First-principles data

HSE06 gives Ge on Si's site near the interface of SiO2 on Si0.5Ge0.5(001) strained to Si (a-SiO2 side, 1.2 Å from interface 1, site with 4 O nearest neighbors) (remark: one site in one model; shallow levels aren't counted) a sole stable charge state within the Si0.5Ge0.5 band gap of 0.00 e.